DFT results

According to HSE06, orthorhombic PbFeO(BO3) (Pnma) has a maximum on-site magnetic moment of 3.82 μ_B, a saturation magnetic polarisation J_s of 0.00 T and a magnetic energy difference ΔE = E_other − E_FM (lowest-energy other order) of -172 meV per magnetic atom.

At the rev-vdW-DF2 level, rhombohedral WTeSe (R3m) shows a net magnetization of 0.00 Bohr magnetons per atom.

At the r²SCAN+rVV10 level, orthorhombic Au2InBSe4 (I222) shows a calculated band gap of 0.81 eV.

At the r2SCAN level, rhombohedral Sr-Ca-Pb compound SrCaPb (R-3m) shows a crystallographic density D_x of 4.63 g cm⁻³, a formation energy ΔE_cp relative to the most competing phases of 71 meV/atom and an atomization energy per atom of 2.92 eV per atom.